{"formula": "Sn3S2Se4", "case": "2D sheet", "xc": "DFT (PBEsol)", "remark": "doubtful", "ionization potential [eV]": 5.96}
{"formula": "SnS", "case": "2D sheet, keeping the SnSe lattice", "xc": "r2SCAN meta-GGA", "remark": "doubtful: it relaxed to a cell whose proportions differ from the given one's by over 8%", "ionization potential [eV]": 5.19}
{"formula": "HfSnSSe3", "case": "2D sheet", "xc": "r2SCAN meta-GGA", "ionization potential [eV]": 6.29}
{"formula": "GaSbSTe2", "case": "2D sheet", "xc": "HSE03", "remark": "doubtful", "ionization potential [eV]": 5.88}
{"formula": "Ga3Te2Se", "case": "2D sheet, in-plane εxx = εyy = +4.5%", "xc": "PBE0@PBE", "remark": "doubtful", "ionization potential [eV]": 5.99}
{"formula": "SnBiSbTe4", "case": "sheet", "xc": "PBEsol+SOC", "ionization potential [eV]": 5.04}
{"formula": "InSe", "case": "2D sheet, in-plane εxx = εyy = +3%", "xc": "DFT (PBEsol)", "ionization potential [eV]": 5.45}
{"formula": "ordered GeS0.5Se0.5", "case": "2D sheet, uniaxial strain εxx = +2%, x ∥ shortest lattice vector", "xc": "HSE06 hybrid DFT", "ionization potential [eV]": 4.70}
{"formula": "H2FeO2", "case": "2D sheet", "xc": "HSE06 hybrid DFT", "ionization potential [eV]": 2.51}
{"formula": "MoS2", "case": "2D sheet, in-plane εxx = εyy = +0.5%", "xc": "rev-vdW-DF2", "ionization potential [eV]": 5.92}
{"formula": "WMoS4", "case": "sheet, +2% biaxial strain in its plane", "xc": "DFT-LDA", "ionization potential [eV]": 6.02}
{"formula": "BiScSe2Te", "case": "2D sheet", "xc": "DFT (PBEsol)", "remark": "doubtful", "ionization potential [eV]": 6.19}
{"formula": "SnHfS4", "case": "2D sheet", "xc": "revTPSS", "ionization potential [eV]": 6.60}
{"formula": "BiSbI6", "case": "sheet", "xc": "DFT (PBEsol)", "ionization potential [eV]": 6.22}
{"formula": "GeS", "case": "sheet, on the lattice of GeSe", "xc": "WC", "ionization potential [eV]": 5.29}
{"formula": "ordered MoSe1.5Te0.5", "case": "2D sheet", "xc": "rSCAN", "remark": "doubtful", "ionization potential [eV]": 5.67}